At the r2SCAN level, V3Mn3Si2 in R32 (no spin) shows a ΔEf of -0.39 eV/atom.